First-principles data

RPA@PBEsol predicts that V2CrFe in C2 (remark: doubtful: it includes the strain energy of another functional's geometry) has an energy of mixing from VCr and VFe in the Imma structure of 6.372 meV/atom.